Computed values

LuOsPd (space group #143) by r²SCAN -> formation energy per atom -0.5 eV/atom